{"compound": "U2Ni2In", "space_group": "P4/mbm", "system": "+2.4% biaxial strain in the (001) plane", "method": "r2SCAN+SOC", "calculated energy band gap [eV]": 0.00}